In5Ga2As3Bi4 (R3m); r²SCAN; density of electronic states g(E) within roughly 0.4 eV on either side of the Fermi level: 0.106 states/eV per atom
Hf6CuAg5 (Cmm2); r²SCAN; density of electronic states g(E) within roughly 0.4 eV on either side of the Fermi level: 0.486 states/eV per atom; largest normal-mode wavenumber at the simulation cell's Brillouin-zone center: 169.2 cm⁻¹; HfCu–HfAg mixing energy (P4/nmm endmembers as reference): 13.15 meV per atom
BaInN (P4/nmm); rev-vdW-DF2; density of electronic states g(E) within roughly 0.4 eV on either side of the Fermi level: 0.235 states/eV per atom
ordered Ba0.5Sr0.5FeO3 (Fm-3m); rSCAN; density of electronic states g(E) within roughly 0.4 eV on either side of the Fermi level: 0.162 states/eV per atom; spin polarisation near the Fermi level: 21.63 %; largest local magnetic moment (spin contribution): 3.421 μ_B
L12 Co3Pt; r²SCAN; density of electronic states g(E) within roughly 0.4 eV on either side of the Fermi level: 0.840 states/eV per atom; spin polarisation near the Fermi level: -73.90 %; largest local magnetic moment (spin contribution): 2.102 μ_B
AuLi (Pmma); GGA-PBEsol; density of electronic states g(E) within roughly 0.4 eV on either side of the Fermi level: 0.238 states/eV per atom; largest normal-mode wavenumber at the simulation cell's Brillouin-zone center: 366.1 cm⁻¹
SnZr3STe7 (P3m1), -1.2% (0001) biaxial strain; rVV10; density of electronic states g(E) within roughly 0.4 eV on either side of the Fermi level: 0.418 states/eV per atom; E_strain: 2.503 meV per atom; average in-plane stress (tensile positive): -0.983 GPa
Ru3WO8 (Immm); r²SCAN+D3(BJ); density of electronic states g(E) within roughly 0.4 eV on either side of the Fermi level: 0.441 states/eV per atom